Calculated properties

With PBEsol, we obtain for ScGaO3 (C2/m) a unit-cell parameter a of 12.80 Å, a lattice parameter b of 3.165 Å, a lattice parameter c of 5.941 Å and a conventional-cell β of 102.3 degrees. Calculations on Pt3PdGe2Si2 (Pm) with PBEsol yield a unit-cell parameter a of 5.703 Å, a lattice parameter b of 3.598 Å and a lattice parameter c of 6.028 Å.